{"compound": "TiBr4 on the Si-terminated (111) facet of TiSi2 (C54 structure) after preadsorption of 3.7 N(CH3)2 per nm²", "system": "surface cell area 1.36 nm²", "method": "rev-vdW-DF2", "remark": "an adsorbed state may be short-lived", "maximum Ti-Br bond length within the adsorbate [Å]": 2.38}